Computed values

Task: estimate the rev-vdW-DF2 result for an ordered monolayer of the carboxylic acid C12H24O2 (R-COOH → RCOO* + H*, R = undecyl, H* on a surface anion) on pristine m-WO3(001) (3.69 molecules per square nanometre, with 2 in the computational cell) (remark: this kind of calculation missed its lab check; protons moved, so the layer isn't quite the equation's product).
Answer: monolayer thickness d between the uppermost atoms of the uncoated substrate and of the molecules, neglecting H 9.9 Å

Q: What does rev-vdW-DF2 give for an ordered monolayer of the thiol C12H10S (R-SH → RS* + H*, R = biphenyl-4-yl, H* on a surface anion) on pristine m-HfO2(-111) (2.29 molecules per square nanometre, with 1 in the computational cell) (remark: this kind of calculation missed its lab check)?
A: The monolayer thickness d between the uppermost atoms of the uncoated substrate and of the molecules, neglecting H is 5.9 Å.

Q: What does rev-vdW-DF2 give for an ordered monolayer of the silanetriol C12H28O3Si (O-H* + R-Si(OH)3 → O-Si(OH)2R* + H2O, R = dodecyl) on (101) surface of α-cristobalite SiO2 with a single-silanol density of 4.9 nm⁻² (4.9 molecules per square nanometre, with 2 in the computational cell) (remark: this kind of calculation missed its lab check; the silanes aren't cross-linked)?
A: The monolayer thickness d between the uppermost atoms of the uncoated substrate and of the molecules, neglecting H is 15.0 Å.

Q: What does rev-vdW-DF2 give for an ordered monolayer of the phosphonic acid C11H23O3P (R-PO(OH)2 → RPO3H* + ½ H2, R = undec-10-enyl) on clean Mo(110) (4.77 molecules per square nanometre, with 1 in the computational cell) (remark: this kind of calculation missed its lab check)?
A: The monolayer thickness d between the uppermost atoms of the uncoated substrate and of the molecules, neglecting H is 14.8 Å.

Q: What does rev-vdW-DF2 give for an ordered monolayer of the phosphonic acid C4H11O3P (R-PO(OH)2 → RPO3* + H2, R = butyl) on clean TiN(100) (3.2 molecules per square nanometre, with 2 in the computational cell) (remark: this kind of calculation missed its lab check)?
A: The monolayer thickness d between the uppermost atoms of the uncoated substrate and of the molecules, neglecting H is 5.8 Å.

Q: What does rev-vdW-DF2 give for an ordered monolayer of the amine C10H6F17N (R-NH2 → RNH2*, R = 1H,1H,2H,2H-perfluorodecyl) on pristine anatase TiO2(101) (3.45 molecules per square nanometre, with 2 in the computational cell) (remark: this kind of calculation missed its lab check)?
A: The monolayer thickness d between the uppermost atoms of the uncoated substrate and of the molecules, neglecting H is 13.2 Å.

Q: What does rev-vdW-DF2 give for an ordered monolayer of the thiol C7H8S (R-SH → RS* + ½ H2, R = benzyl) on clean W(110) (3.54 molecules per square nanometre, with 1 in the computational cell) (remark: this kind of calculation missed its lab check)?
A: The monolayer thickness d between the uppermost atoms of the uncoated substrate and of the molecules, neglecting H is 6.1 Å.

Q: What does rev-vdW-DF2 give for an ordered monolayer of the carboxylic acid C3H6O2 (R-COOH → RCOO* + ½ H2, R = ethyl) on clean Cu(111) (3.64 molecules per square nanometre, with 1 in the computational cell) (remark: this kind of calculation missed its lab check)?
A: The monolayer thickness d between the uppermost atoms of the uncoated substrate and of the molecules, neglecting H is 4.3 Å.

Task: estimate the rev-vdW-DF2 result for an ordered monolayer of the phosphonic acid C12H27O3P (R-PO(OH)2 → RPO3H* + H*, R = dodecyl, H* on a surface anion) on bare α-Al2O3(0001) (5.11 molecules per nm², 1 per cell) (remark: this kind of calculation missed its lab check; protons moved, so the layer isn't quite the equation's product; includes a rearrangement of the surface).
Answer: monolayer thickness d between the uppermost atoms of the uncoated substrate and of the molecules, neglecting H 16.0 Å

Task: estimate the rev-vdW-DF2 result for an ordered monolayer of the thiol C4H10S (R-SH → RS* + ½ H2, R = butyl) on clean Ta(110) (4.35 molecules per square nanometre, with 1 in the computational cell) (remark: this kind of calculation missed its lab check).
Answer: monolayer thickness d between the uppermost atoms of the uncoated substrate and of the molecules, neglecting H 6.2 Å

Task: estimate the rev-vdW-DF2 result for an ordered monolayer of the sulfonic acid C4H10O3S (R-SO3H → RSO3* + ½ H2, R = butyl) on clean Ru(0001) (3.17 molecules per square nanometre, with 1 in the computational cell) (remark: this kind of calculation missed its lab check).
Answer: monolayer thickness d between the uppermost atoms of the uncoated substrate and of the molecules, neglecting H 5.4 Å

Q: What does rev-vdW-DF2 give for an ordered monolayer of the amine C10H6F17N (R-NH2 → RNH2*, R = 1H,1H,2H,2H-perfluorodecyl) on bare Cu2O(111) (1.61 molecules per nm², 1 per cell) (remark: this kind of calculation missed its lab check; a non-stoichiometric surface may be more stable; includes a rearrangement of the surface; the reference surface relaxed to a lower form)?
A: The monolayer thickness d between the uppermost atoms of the uncoated substrate and of the molecules, neglecting H is 7.2 Å.

Task: estimate the rev-vdW-DF2 result for an ordered monolayer of the phosphonic acid C10H6F17O3P (R-PO(OH)2 → RPO3H* + ½ H2, R = 1H,1H,2H,2H-perfluorodecyl) on clean Au(111) (2.75 molecules per square nanometre, with 1 in the computational cell) (remark: this kind of calculation missed its lab check; without the herringbone reconstruction).
Answer: monolayer thickness d between the uppermost atoms of the uncoated substrate and of the molecules, neglecting H 13.2 Å

Task: estimate the rev-vdW-DF2 result for an ordered monolayer of the thiol C12H26S (R-SH → RS* + H*, R = dodecyl, H* on a surface anion) on bare wurtzite ZnO(10-10) (3.98 molecules per nm², 2 per cell) (remark: this kind of calculation missed its lab check).
Answer: monolayer thickness d between the uppermost atoms of the uncoated substrate and of the molecules, neglecting H 12.7 Å

Q: What does rev-vdW-DF2 give for an ordered monolayer of the thiol C11H24OS (R-SH → RS* + ½ H2, R = 11-hydroxyundecyl) on bare Co(0001) (3.81 molecules per nm², 1 per cell) (remark: this kind of calculation missed its lab check)?
A: The monolayer thickness d between the uppermost atoms of the uncoated substrate and of the molecules, neglecting H is 11.8 Å.

Q: What does rev-vdW-DF2 give for an ordered monolayer of the alkyne C10H18 (Si-H* + R-C≡CH → Si-CH=CHR*, R = octyl) on (111)-oriented silicon passivated with one hydrogen atom on each topmost atom (3.13 molecules per square nanometre, with 2 in the computational cell) (remark: this kind of calculation missed its lab check)?
A: The monolayer thickness d between the uppermost atoms of the uncoated substrate and of the molecules, neglecting H is 8.9 Å.